Relaxed structures from a DFT study of interstitial H near the interface of SiO2 on the polar faces of Al0.25Ga0.75N

They can include metastable forms and reference structures, such as a clean host or a free molecule. Learned potentials proposed many of the starting structures, and made any amorphous part.

A periodic cell (Al20Ga59H7N75O73Si33, net moment 1 μB), relaxed in r2SCAN:
267
Lattice="11.4786 0 0 -0.4415 11.4701 0 0.8757 -0.6175 24.9292" pbc="T T T"
N 2.282 8.846 0.393
N 8.468 7.196 0.471
N 9.38 4.16 0.637
N 0.134 6.448 0.645
N 5.416 7.951 0.625
N 4.619 11.059 0.572
N 6.224 4.894 0.7
N 3.278 5.721 0.673
N 1.85 0.404 0.818
N 7.203 1.902 0.836
N 1.014 3.394 0.804
N 10.741 9.565 0.803
N 7.768 10.328 0.803
N 10.351 1.134 0.886
N 4.113 2.701 0.921
Ga 8.011 5.405 1.232
Ga 1.891 7.021 1.233
Ga 10.278 7.714 1.212
Ga 4.065 9.296 1.209
Ga 3.709 0.859 1.292
Ga 11.131 4.7 1.303
Al 5 6.165 1.349
Ga 7.213 8.523 1.305
Al 1.028 10.066 1.271
Ga 6.791 0.094 1.367
Al 0.569 1.659 1.426
Ga 8.994 2.399 1.378
Ga 2.761 3.976 1.403
Al 9.472 10.859 1.412
Ga 5.888 3.173 1.479
N 3.697 0.857 3.247
N 11.141 4.694 3.239
N 8.003 5.451 3.205
N 4.979 6.225 3.236
N 1.945 7.015 3.205
N 10.245 7.723 3.173
N 7.127 8.49 3.228
N 4.078 9.227 3.178
N 1.075 9.986 3.166
N 6.745 0.094 3.284
N 0.599 1.65 3.281
N 8.943 2.412 3.31
N 2.78 4.003 3.325
N 9.414 10.799 3.271
N 5.879 3.212 3.38
Ga 10.748 9.504 3.84
Ga 1.918 0.335 3.861
Ga 10.294 1.132 3.904
Ga 4.091 2.66 3.932
Ga 1.001 3.443 3.925
Ga 9.365 4.215 3.903
Al 6.289 4.98 3.905
Al 3.232 5.752 3.888
Ga 0.135 6.482 3.853
Ga 8.486 7.221 3.872
Al 5.393 7.989 3.853
Al 2.349 8.759 3.857
Ga 7.635 10.278 3.906
Ga 4.538 11.026 3.905
Ga 7.182 1.887 3.957
N 5.372 8.027 5.749
N 1.898 0.346 5.79
N 10.275 1.123 5.821
N 0.96 3.456 5.846
N 9.406 4.222 5.838
N 6.285 4.975 5.79
N 3.196 5.76 5.779
N 0.154 6.454 5.808
N 8.481 7.245 5.807
N 2.367 8.738 5.762
N 10.729 9.514 5.768
N 7.578 10.313 5.838
N 7.15 1.846 5.878
N 4.074 2.653 5.86
N 4.553 11.009 5.853
Ga 0.57 1.633 6.444
Ga 8.942 2.408 6.443
Al 11.145 4.706 6.44
Al 1.893 6.989 6.408
Ga 10.263 7.74 6.431
Al 4.095 9.253 6.437
Ga 1.014 10.026 6.422
Ga 9.387 10.791 6.418
Al 6.72 0.092 6.465
Ga 3.656 0.845 6.473
Ga 5.855 3.193 6.489
Ga 2.745 3.968 6.454
Ga 8.039 5.464 6.505
Ga 4.97 6.246 6.5
Ga 7.137 8.507 6.476
N 6.702 0.111 8.346
N 11.139 4.678 8.316
N 1.89 6.971 8.294
N 4.126 9.224 8.335
N 9.374 10.784 8.332
N 3.617 0.884 8.421
N 0.588 1.593 8.369
N 8.926 2.4 8.35
N 5.815 3.23 8.435
N 2.775 3.928 8.384
N 7.986 5.438 8.446
N 10.226 7.755 8.355
N 7.092 8.48 8.422
N 1.002 10.084 8.355
N 5.014 6.237 8.479
Ga 10.252 1.109 8.95
Ga 0.087 6.478 8.934
Ga 2.317 8.777 8.944
Al 1.868 0.35 8.994
Ga 7.161 1.906 9.016
Al 4.071 2.679 8.955
Ga 0.989 3.401 9.019
Ga 9.374 4.174 9.02
Ga 10.705 9.534 9.022
Ga 7.603 10.287 8.976
Ga 4.514 11.02 9.012
Al 6.277 4.952 9.146
Ga 3.22 5.705 9.052
Ga 8.471 7.235 9.084
Al 5.381 8.002 9.127
N 10.237 1.131 10.849
N 4.048 2.695 10.807
N 11.596 6.509 10.847
N 1.861 0.388 10.89
N 7.214 1.909 10.946
N 9.393 4.112 10.932
N 2.295 8.73 10.851
N 10.669 9.557 10.949
N 7.603 10.305 10.882
N 0.955 3.335 10.953
N 3.152 5.737 11.041
N 8.48 7.225 11.013
N 4.464 10.992 11.004
N 6.278 4.931 11.109
N 5.332 8.052 11.076
Al 1.829 7.004 11.244
Ga 3.645 0.918 11.303
Ga 6.71 0.123 11.519
Al 0.497 1.564 11.501
Al 8.968 2.372 11.549
Ga 11.167 4.699 11.506
Ga 9.354 10.833 11.482
Ga 5.796 3.08 11.607
Ga 7.177 8.538 11.641
Ga 2.706 3.889 11.67
Ga 8.133 5.415 11.696
Ga 10.264 7.766 11.699
Al 3.925 9.247 11.676
Ga 0.974 10.043 11.709
Ga 4.941 6.234 11.812
O 11.691 1.091 13.143
O 5.291 2.134 13.125
H 2.77 3.76 13.189
O 11.424 5.167 13.24
H 10.452 7.854 13.215
O 6.902 -0.116 13.279
O 9.237 2.153 13.252
O 3.172 9.131 13.262
O 8.737 5.305 13.407
O 7.564 8.903 13.399
O 4.97 6.227 13.651
O 9.089 11.063 13.659
Si 10.279 1.124 13.921
Si 7.524 10.395 13.986
Si 10.14 5.256 14.2
Si 5.378 2.352 14.719
O 6.474 3.551 14.944
Si 3.222 9.185 14.878
Si 4.328 6.317 15.127
O 4.329 10.321 15.116
O 3.866 2.677 15.213
O 10.268 4.003 15.22
O 10.19 6.547 15.224
O 3.136 5.203 15.264
O 3.626 7.736 15.412
O 10.657 1.456 15.462
O 7.016 10.451 15.53
O 5.891 1.135 15.654
O 1.274 3.201 15.659
Si 2.805 3.721 15.826
O 1.874 9.516 15.768
Si 5.528 11.019 15.912
Si 11.181 2.927 15.974
O 7.951 5.491 16.086
Si 7.3 3.992 16.254
O 5.37 6.25 16.401
Si 9.092 6.636 16.388
O 8.688 8.216 16.6
O 10.917 9.69 16.708
O 8.344 2.882 16.8
Si 0.993 9.401 17.123
O 3.08 3.776 17.407
Si 9.482 9.375 17.418
O 5.214 10.638 17.449
O 6.217 4.081 17.474
O 10.825 3.013 17.571
O 8.566 10.687 17.747
Si 5.797 5.601 17.83
O 9.66 6.213 17.854
O 1.085 7.957 17.922
Si 9.293 2.897 18.123
O 1.499 10.537 18.206
O 7.09 6.204 18.661
Si 3.214 4.617 18.751
O 4.517 5.586 18.813
O 1.924 5.575 18.932
O 9.912 8.88 18.912
Si 5.515 -0.366 18.968
O 9.133 1.541 18.976
Si 8.626 5.728 19.005
Si 8.554 0.047 19.087
O 4.526 0.918 19.091
O 8.828 4.119 19.103
Si 1.459 7.084 19.248
O 6.984 0.112 19.403
Si 1.728 -0.364 19.713
O 3.394 3.45 19.846
O 4.562 9.787 19.822
O 2.129 1.184 19.93
Si 3.604 1.87 20.044
O 2.711 7.84 19.961
Si 10.028 9.819 20.23
O 11.245 10.869 20.167
O 11.722 6.886 20.333
O 9.068 6.427 20.397
O 8.719 10.735 20.381
Si 3.328 9.152 20.645
O 2.199 10.284 20.782
Si 10.334 7.123 21.114
O 10.184 8.712 21.381
O 4.362 1.874 21.471
O 5.734 -0.318 22.132
O 3.71 8.659 22.21
H 5.094 8.596 22.535
Si 5.232 1.143 22.577
O 10.217 6.518 22.663
O 6.003 8.62 23.043
O 5.339 4.137 23.216
O 11.483 4.239 23.231
O 1.579 7.309 23.163
O 6.461 1.888 23.339
O 10.164 1.897 23.348
O 8.77 4.095 23.324
O 2.743 4.717 23.288
O 7.423 6.249 23.331
O 1.524 0.876 23.445
O 8.212 -0.579 23.499
O 4.718 6.574 23.468
O 8.603 8.336 23.517
Si 2.676 8.392 23.527
Ga 1.164 5.568 23.626
O 2.02 9.881 23.57
O 10.338 10.326 23.588
Ga 6.034 10.466 23.606
O 4.103 0.69 23.723
Ga 7.02 3.676 23.694
Si 8.974 6.764 23.671
Ga 11.263 0.587 23.843
Si 10.195 3.448 23.75
Si 4.195 5.047 23.808
Si 6.176 7.173 23.821
Si 2.696 -0.043 23.993
Si 8.866 9.85 23.971
H 8.046 1.259 24.74
H 1.919 2.767 24.708
H 11.559 9.043 24.712
H 5.066 2.13 24.838

A periodic cell (Al20Ga59H7N75O73Si33, charge -1), relaxed in r2SCAN:
267
Lattice="11.4786 0 0 -0.4415 11.4701 0 0.8757 -0.6175 24.9292" pbc="T T T"
N 8.479 7.183 0.494
N 2.302 8.808 0.485
N 9.396 4.156 0.69
N 3.299 5.708 0.744
N 0.159 6.437 0.728
N 6.234 4.866 0.761
N 5.413 7.901 0.757
N 7.746 10.365 0.804
N 1.882 0.403 0.884
N 10.383 1.147 0.943
N 7.213 1.88 0.853
N 1.03 3.388 0.87
N 10.752 9.553 0.864
N 4.105 2.671 0.963
N 4.558 11.055 0.993
Ga 10.284 7.706 1.241
Ga 8.017 5.405 1.255
Ga 1.924 7.025 1.295
Ga 7.195 8.545 1.309
Ga 4.093 9.301 1.264
Al 1.06 10.052 1.294
Ga 6.731 0.071 1.365
Ga 3.721 0.834 1.422
Ga 8.995 2.382 1.397
Ga 2.787 3.967 1.442
Ga 11.147 4.69 1.355
Al 5.023 6.154 1.406
Al 9.468 10.86 1.404
Al 0.603 1.644 1.473
Ga 5.891 3.135 1.504
N 10.267 7.717 3.227
N 1.097 9.98 3.227
N 0.615 1.643 3.342
N 11.162 4.687 3.303
N 8.027 5.45 3.255
N 5.005 6.202 3.311
N 1.96 7.005 3.287
N 7.156 8.493 3.27
N 4.09 9.18 3.316
N 9.437 10.793 3.298
N 6.801 0.099 3.357
N 3.682 0.887 3.399
N 8.963 2.41 3.352
N 5.898 3.197 3.426
N 2.799 4.002 3.383
Ga 1.926 0.325 3.922
Ga 10.309 1.122 3.925
Ga 9.383 4.208 3.93
Al 6.314 4.965 3.933
Al 3.256 5.75 3.929
Ga 0.155 6.479 3.887
Ga 8.504 7.226 3.897
Al 5.419 7.979 3.893
Al 2.373 8.752 3.919
Ga 10.773 9.505 3.861
Ga 7.661 10.28 3.934
Ga 4.568 11.014 3.874
Ga 7.205 1.871 3.987
Ga 4.111 2.666 3.989
Ga 1.025 3.432 3.96
N 6.322 4.971 5.837
N 3.226 5.76 5.839
N 5.419 8.019 5.814
N 10.763 9.515 5.824
N 1.917 0.338 5.87
N 10.307 1.114 5.873
N 7.186 1.848 5.932
N 4.11 2.663 5.933
N 0.987 3.446 5.899
N 9.435 4.215 5.887
N 0.177 6.451 5.872
N 8.517 7.245 5.862
N 2.386 8.737 5.853
N 7.622 10.306 5.902
N 4.593 11.009 5.898
Al 1.918 6.983 6.443
Al 6.754 0.087 6.484
Ga 3.697 0.836 6.479
Ga 0.602 1.626 6.488
Ga 8.974 2.4 6.468
Ga 5.896 3.191 6.512
Ga 2.771 3.965 6.478
Al 11.174 4.699 6.466
Ga 8.076 5.465 6.527
Ga 5.008 6.246 6.519
Ga 10.295 7.746 6.466
Ga 7.174 8.507 6.514
Al 4.137 9.26 6.452
Ga 1.041 10.029 6.477
Ga 9.424 10.783 6.462
N 6.757 0.111 8.395
N 0.64 1.584 8.438
N 8.973 2.389 8.395
N 2.8 3.924 8.418
N 11.176 4.671 8.357
N 1.923 6.961 8.351
N 10.27 7.775 8.423
N 4.174 9.233 8.384
N 1.058 10.095 8.449
N 9.435 10.773 8.407
N 3.666 0.888 8.452
N 5.862 3.232 8.472
N 8.031 5.449 8.49
N 5.056 6.247 8.524
N 7.13 8.484 8.488
Ga 2.377 8.764 8.928
Ga 10.303 1.108 8.99
Ga 7.203 1.91 9.037
Al 4.109 2.678 8.951
Ga 9.41 4.169 9.034
Ga 0.109 6.467 8.954
Ga 7.651 10.287 9.015
Ga 4.556 11.046 9.032
Al 1.95 0.374 9.056
Ga 1.024 3.395 9.054
Ga 3.27 5.686 9.051
Ga 8.51 7.245 9.122
Ga 10.771 9.54 9.089
Al 6.316 4.955 9.152
Al 5.417 8.011 9.165
N 4.077 2.733 10.793
N 10.294 1.125 10.9
N 9.428 4.108 10.95
N 0.146 6.495 10.881
N 2.356 8.691 10.87
N 7.687 10.296 10.941
N 1.98 0.395 11.013
N 7.25 1.92 10.994
N 0.986 3.313 11.004
N 3.198 5.726 11.043
N 4.529 11.029 11.033
N 6.312 4.937 11.118
N 8.53 7.251 11.07
N 10.821 9.582 11.095
Al 1.87 6.958 11.194
N 5.338 8.083 11.17
Ga 6.788 0.119 11.542
Ga 3.793 1.003 11.508
Ga 11.195 4.678 11.532
Ga 9.428 10.836 11.54
Al 0.543 1.544 11.581
Al 9.014 2.374 11.577
Ga 5.813 3.086 11.589
Ga 1.173 10.056 11.584
Ga 2.742 3.895 11.673
Ga 8.157 5.413 11.677
Ga 7.213 8.549 11.712
Al 3.938 9.343 11.667
Ga 4.969 6.218 11.82
Ga 10.327 7.745 11.758
O 5.061 1.989 13.046
O 2.66 9.775 13.115
O 11.707 0.962 13.202
H 2.788 3.791 13.194
O 6.95 -0.042 13.316
O 9.304 2.14 13.272
O 11.399 5.149 13.272
H 10.538 7.863 13.271
O 8.701 5.263 13.393
O 7.511 8.93 13.486
O 4.979 6.014 13.651
O 9.082 11.045 13.793
Si 10.29 1.089 13.985
Si 7.493 10.425 14.076
Si 10.094 5.251 14.197
Si 5.198 2.299 14.649
O 3.275 7.707 14.575
Si 3.015 9.291 14.673
O 6.369 3.45 14.753
O 4.405 10.061 14.886
Si 4.127 6.372 14.971
O 3.729 2.744 15.165
O 10.165 4.022 15.237
O 10.106 6.57 15.177
O 2.985 5.254 15.298
O 10.626 1.477 15.518
O 5.611 1.047 15.569
O 6.9 10.495 15.598
O 1.154 3.252 15.724
O 1.933 9.537 15.843
Si 2.689 3.762 15.866
O 7.732 5.652 15.868
Si 5.348 10.942 15.867
Si 11.064 2.971 16.035
Si 7.103 4.136 16.037
O 5.017 6.644 16.341
Si 8.944 6.708 16.274
O 8.661 8.313 16.497
O 10.979 9.646 16.636
O 8.122 3.079 16.71
O 5.901 4.326 17.115
Si 1.014 9.374 17.184
Si 9.522 9.424 17.326
O 4.789 10.607 17.336
O 2.978 3.767 17.435
O 10.597 3.088 17.595
O 8.716 10.813 17.567
Si 5.561 5.812 17.662
O 9.442 6.214 17.735
O 1.093 7.905 17.916
Si 9.029 3.02 18.062
O 1.483 10.514 18.258
O 6.893 6.332 18.476
O 4.37 5.658 18.732
O 8.784 1.637 18.832
Si 3.142 4.593 18.796
O 9.89 8.947 18.834
Si 8.502 0.06 18.888
Si 8.4 5.83 18.918
Si 4.933 10.996 18.909
O 6.947 -0.21 19.047
O 1.821 5.508 19.023
O 8.541 4.215 19.057
O 4.574 0.913 19.181
Si 1.368 7.04 19.295
O 4.419 9.683 19.738
Si 1.734 -0.365 19.776
O 3.465 3.433 19.861
O 2.161 1.181 19.963
O 2.576 7.795 20.043
Si 3.648 1.849 20.16
Si 9.985 9.88 20.17
O 8.728 10.881 20.215
O 11.233 10.892 20.175
O 8.871 6.553 20.273
O 11.538 6.884 20.256
Si 3.265 9.088 20.724
O 2.166 10.267 20.84
H 7.033 9.002 20.967
Si 10.16 7.152 21.059
O 10.057 8.756 21.309
O 4.33 1.851 21.613
O 5.919 -0.197 21.73
Ga 6.625 9.919 22.123
O 3.685 8.653 22.228
O 10.066 6.462 22.547
Si 5.35 1.017 22.578
O 5.381 4.2 23.247
O 1.628 7.277 23.23
O 7.816 10.824 23.246
O 11.471 4.314 23.289
O 6.478 1.881 23.37
O 10.282 1.922 23.375
O 8.773 4.078 23.385
O 2.78 4.674 23.37
O 7.369 6.331 23.407
O 1.649 0.842 23.505
O 6.034 8.81 23.508
O 4.672 6.628 23.566
Si 2.773 8.343 23.573
O 8.771 8.348 23.554
O 4.28 0.399 23.696
Ga 7.018 3.65 23.742
Ga 1.224 5.561 23.707
Si 8.938 6.765 23.684
O 2.022 9.799 23.709
O 10.381 10.356 23.702
Si 10.219 3.465 23.801
Ga 11.366 0.599 23.893
Si 4.229 5.075 23.87
Si 6.125 7.307 23.913
Si 2.804 -0.124 24.047
Si 8.861 9.889 23.962
H 8.003 1.226 24.758
H 1.947 2.755 24.774
H 11.588 9.028 24.771
H 5.065 2.036 24.875

A periodic cell (Al20Ga59H7N75O73Si33, charge -1), relaxed in r2SCAN:
267
Lattice="11.4786 0 0 -0.4415 11.4701 0 0.8757 -0.6175 24.9292" pbc="T T T"
N 2.316 8.822 0.432
N 8.478 7.192 0.473
N 4.625 11.117 0.643
N 9.404 4.165 0.688
N 3.308 5.715 0.707
N 0.172 6.445 0.712
N 6.244 4.868 0.751
N 10.767 9.564 0.845
N 7.792 10.331 0.84
N 1.883 0.401 0.868
N 10.376 1.133 0.935
N 7.235 1.895 0.886
N 1.037 3.388 0.859
N 4.131 2.694 0.972
Ga 4.172 9.265 1.098
Ga 10.291 7.709 1.227
Ga 11.158 4.699 1.35
Ga 8.021 5.42 1.258
Ga 1.948 7.031 1.277
N 5.461 7.922 1.335
Al 1.076 10.047 1.294
Ga 6.8 0.08 1.397
Ga 3.74 0.85 1.361
Ga 9.018 2.398 1.418
Ga 2.791 3.981 1.44
Al 5.032 6.158 1.41
Ga 7.234 8.522 1.362
Al 9.49 10.852 1.446
Al 0.599 1.647 1.465
Ga 5.914 3.157 1.522
N 10.296 7.712 3.214
N 1.093 9.982 3.212
N 6.788 0.082 3.338
N 3.72 0.871 3.321
N 0.631 1.64 3.329
N 11.174 4.688 3.296
N 8.037 5.449 3.253
N 4.987 6.107 3.333
N 1.988 7.01 3.266
N 7.267 8.513 3.327
N 4.052 9.294 3.252
N 9.459 10.805 3.32
N 8.983 2.405 3.363
N 5.921 3.184 3.433
N 2.797 3.989 3.375
Al 5.423 7.985 3.538
Ga 1.951 0.321 3.89
Ga 10.333 1.123 3.94
Ga 9.394 4.213 3.932
Al 6.322 4.958 3.948
Al 3.266 5.733 3.937
Ga 0.183 6.482 3.876
Ga 8.539 7.219 3.92
Al 2.393 8.77 3.892
Ga 10.784 9.498 3.866
Ga 4.567 11.012 3.932
Ga 7.219 1.863 3.987
Ga 4.124 2.661 3.963
Ga 1.031 3.429 3.955
Ga 7.684 10.276 3.957
N 5.423 8.022 5.716
N 1.941 0.337 5.84
N 6.344 4.959 5.844
N 3.226 5.749 5.84
N 2.397 8.732 5.83
N 10.778 9.509 5.823
N 10.327 1.11 5.88
N 7.202 1.838 5.927
N 4.12 2.651 5.908
N 0.999 3.439 5.892
N 9.452 4.209 5.885
N 0.193 6.446 5.862
N 8.542 7.232 5.876
N 7.636 10.318 5.912
N 4.608 11.017 5.91
Al 1.931 6.981 6.433
Al 4.165 9.236 6.407
Al 6.772 0.086 6.498
Ga 3.708 0.836 6.485
Ga 0.623 1.62 6.481
Ga 8.99 2.396 6.466
Ga 5.905 3.185 6.503
Ga 2.786 3.958 6.468
Al 11.19 4.694 6.46
Ga 8.091 5.458 6.531
Ga 5.027 6.273 6.457
Ga 10.312 7.739 6.467
Ga 7.155 8.492 6.455
Ga 1.063 10.025 6.459
Ga 9.441 10.777 6.463
N 1.934 6.957 8.344
N 6.77 0.107 8.399
N 0.657 1.576 8.431
N 8.987 2.382 8.392
N 2.816 3.913 8.409
N 11.191 4.663 8.351
N 10.289 7.768 8.421
N 4.191 9.225 8.355
N 1.075 10.092 8.433
N 9.452 10.765 8.406
N 3.677 0.882 8.45
N 5.873 3.221 8.463
N 8.047 5.437 8.489
N 5.072 6.243 8.494
N 7.142 8.475 8.457
Al 4.124 2.671 8.949
Ga 0.123 6.459 8.949
Ga 2.398 8.761 8.906
Ga 10.318 1.101 8.983
Ga 7.216 1.906 9.033
Ga 1.04 3.389 9.047
Ga 9.425 4.162 9.031
Ga 3.293 5.681 9.023
Ga 7.665 10.27 8.994
Ga 4.568 11.031 9.017
Al 1.962 0.365 9.051
Al 6.326 4.951 9.133
Ga 8.519 7.24 9.101
Al 5.433 8.002 9.134
Ga 10.791 9.531 9.078
N 4.092 2.721 10.791
N 10.309 1.117 10.893
N 9.444 4.099 10.947
N 0.163 6.483 10.879
N 2.373 8.687 10.851
N 7.7 10.284 10.923
N 1.992 0.383 11.008
N 7.264 1.911 10.989
N 1.002 3.305 10.998
N 3.216 5.716 11.022
N 4.539 11.016 11.022
N 6.323 4.928 11.106
N 8.546 7.239 11.051
N 5.353 8.074 11.148
N 10.837 9.57 11.085
Al 1.889 6.951 11.162
Ga 6.801 0.107 11.521
Ga 3.804 0.99 11.492
Ga 11.209 4.669 11.53
Ga 9.441 10.824 11.519
Al 0.558 1.537 11.574
Al 9.027 2.365 11.57
Ga 5.828 3.078 11.584
Ga 1.187 10.042 11.574
Ga 2.759 3.891 11.661
Ga 8.168 5.405 11.665
Ga 10.339 7.734 11.747
Ga 7.227 8.534 11.686
Al 3.954 9.328 11.652
Ga 4.982 6.213 11.798
O 5.085 1.983 13.047
O 2.667 9.74 13.113
O 11.721 0.962 13.199
H 2.809 3.788 13.182
O 6.952 -0.072 13.296
O 9.309 2.128 13.266
O 11.392 5.127 13.276
H 10.541 7.847 13.262
O 8.692 5.257 13.39
O 7.537 8.907 13.46
O 4.988 6.04 13.634
O 9.096 11.032 13.767
Si 10.299 1.077 13.971
Si 7.513 10.402 14.042
Si 10.084 5.234 14.195
O 3.271 7.697 14.634
Si 5.213 2.274 14.651
Si 3.001 9.28 14.682
O 6.385 3.422 14.783
O 4.39 10.053 14.904
Si 4.14 6.359 14.964
O 3.739 2.712 15.167
O 10.152 4.004 15.24
O 10.1 6.55 15.183
O 2.999 5.229 15.253
O 10.626 1.458 15.51
O 5.626 1.019 15.574
O 6.925 10.463 15.564
O 1.155 3.235 15.694
Si 2.691 3.747 15.83
O 1.89 9.544 15.831
Si 5.382 10.914 15.847
O 7.75 5.595 15.904
Si 11.067 2.953 16.021
Si 7.121 4.08 16.076
O 5.041 6.59 16.338
Si 8.949 6.673 16.292
O 8.637 8.271 16.522
O 10.92 9.664 16.65
O 8.133 3.014 16.753
O 5.921 4.276 17.156
Si 0.965 9.39 17.172
O 4.894 10.551 17.338
O 2.968 3.787 17.402
Si 9.47 9.402 17.353
O 10.624 3.064 17.59
O 8.608 10.754 17.63
Si 5.58 5.774 17.669
O 9.464 6.187 17.752
O 1.054 7.928 17.919
Si 9.067 2.974 18.089
O 1.439 10.53 18.246
O 6.91 6.292 18.493
O 4.376 5.648 18.732
Si 3.124 4.613 18.76
Si 5.364 -0.454 18.884
O 8.874 1.595 18.887
Si 8.422 5.793 18.931
O 9.873 8.92 18.85
Si 8.466 0.044 18.964
O 1.816 5.539 18.989
O 4.473 0.896 19.061
O 8.575 4.179 19.074
O 6.889 -0.061 19.165
Si 1.358 7.063 19.291
Si 1.684 -0.367 19.768
O 3.402 3.435 19.82
O 4.435 9.738 19.775
O 2.108 1.181 19.962
O 2.586 7.822 20.016
Si 3.598 1.85 20.064
Si 9.953 9.848 20.19
O 11.181 10.89 20.171
O 8.882 6.523 20.288
O 11.552 6.875 20.281
O 8.647 10.78 20.27
Si 3.262 9.114 20.716
O 2.137 10.27 20.822
Si 10.167 7.128 21.083
O 10.06 8.729 21.324
O 4.395 1.85 21.459
H 6.088 7.332 21.466
O 5.777 -0.323 22.126
O 3.688 8.655 22.218
Si 5.261 1.124 22.595
O 10.037 6.477 22.581
Si 6.013 7.221 22.926
O 5.354 4.158 23.218
O 1.605 7.282 23.207
O 11.457 4.31 23.267
O 6.46 1.906 23.359
O 10.22 1.925 23.38
O 8.765 4.093 23.378
O 2.74 4.607 23.383
O 7.317 6.276 23.396
O 4.589 6.559 23.41
O 8.187 -0.573 23.537
O 1.546 0.838 23.489
O 8.647 8.356 23.505
Si 2.748 8.347 23.555
O 10.321 10.345 23.609
Ga 6.001 10.388 23.623
O 4.118 0.676 23.724
Ga 1.212 5.555 23.696
Si 8.868 6.773 23.688
O 5.967 8.592 23.741
O 2.059 9.842 23.651
Si 10.204 3.473 23.799
Ga 7.014 3.695 23.755
Si 4.198 5.037 23.843
Ga 11.279 0.585 23.892
Si 2.728 -0.074 24.038
Si 8.846 9.858 24.003
H 8.065 1.242 24.79
H 1.952 2.772 24.764
H 11.587 9.042 24.754
H 5.088 2.101 24.887
